Simulation summary

Q: What does LDA give for CaTiO3 in the perovskite structure with 4 La and 4 Sc substituting for Ca and Ti, respectively, per 8 f.u. (one SQS supercell relaxed to zero stress, P1 symmetry, pseudocubic a ≤ b ≤ c) (remark: not checked against measurements; the perovskite cell's tilts and polarity may come from its cation order)?
A: The mean bond angle at the anions that join octahedra is 151.7 degrees and the largest deviation of a cell angle from 90° is 1.0 degrees.